- cassiterite (SnO2), Ru-on-Sn substitution (Ru(Sn)), charge 0, spin 1, about D2h symmetry, nucleus: Sn with 6 O at 2.06 to 2.07 Å, 3.7 Å from the atom with the most spin, mean of 4 alike: HSE06 hybrid DFT (remark: the isotropic part lacks core polarization) principal ¹¹⁹Sn hyperfine value (smallest in size) 14.2 MHz, principal ¹¹⁹Sn hyperfine value (middle in size) 14.4 MHz, principal ¹¹⁹Sn hyperfine value (largest in size) 15.7 MHz